r²SCAN run on rhombohedral Co5 Pt1(02-21) [R-3m] finished: work function Φ = 4.91 eV
r²SCAN run on orthorhombic Al1 Ge5 Ni3 Zn1(112) [Immm], no spin finished: work function Φ = 4.42 eV
r2SCAN+rVV10 run on tetragonal Si10 Ta2 W3(114) [I4/mmm] finished: work function Φ = 4.22 eV
r²SCAN run on cubic O11 Pb3 Re3(111) [Pn-3] finished: work function Φ = 5.44 eV
r²SCAN run on tetragonal Al3 Ru1(114) [I4/mmm] finished: work function Φ = 4.37 eV
r2SCAN+rVV10 run on hexagonal O1 S1 Sc2(10-12) [P63/mmc] finished: work function Φ = 3.09 eV
r²SCAN run on tetragonal Cu3 Fe3 Ni2(104) [P4/mmm] finished: work function Φ = 4.86 eV
r²SCAN run on monoclinic Co3 Cu1 O6(011) [C2/m] finished: work function Φ = 6.46 eV
r²SCAN run on rhombohedral Cd4 Cu4 In1 Pd1(11-20) [R3m] finished: work function Φ = 4.46 eV
r²SCAN run on rhombohedral Mo4 Nb3(01-18) [R-3m] finished: work function Φ = 3.69 eV
GGA-PBEsol run on cubic Nb2 W1 Zr1(110) [Fm-3m] finished: work function Φ = 4.39 eV
r²SCAN run on cubic ordered Sr0.5Ca0.5NiH3(110) [Fm-3m], no spin finished: work function Φ = 3.21 eV
r²SCAN run on monoclinic Fe1 Mn1 Si2(100) [P21] finished: work function Φ = 4.51 eV
r²SCAN run on YZr2B6 [P6/mmm], (0001) surface finished: work function Φ = 3.18 eV
r²SCAN run on tetragonal Mn1 O4 Pt1(100) [I41md] finished: work function Φ = 7.10 eV
GGA-PBEsol run on orthorhombic Be1 Ni1 Si1(010) [Pnma], no spin finished: work function Φ = 4.78 eV
r2SCAN+rVV10 run on Pt5Zn4Ga [Cmmm], (511) surface finished: work function Φ = 5.09 eV
r²SCAN run on cubic H3 Ni1 Sr1(211) [Pm-3m], no spin finished: work function Φ = 2.66 eV
r²SCAN run on TiAl9 [Cmmm], (131) surface finished: work function Φ = 4.19 eV
GGA-PBEsol run on tetragonal Nd1 Ni2 Si2(105) [I4/mmm], no spin finished: work function Φ = 3.75 eV
r²SCAN run on TiWC2 [P63/mmc], (10-13) surface finished: work function Φ = 3.89 eV
r²SCAN run on hexagonal Bi1 Ir3 Sn2(10-12) [P-62m] finished: work function Φ = 4.54 eV
r²SCAN run on Nb5Ni2B5 [Cmcm], (011) surface, no spin finished: work function Φ = 4.16 eV
r2SCAN+D3 run on Ta3SeS8 [P21/m], (103) surface finished: work function Φ = 5.22 eV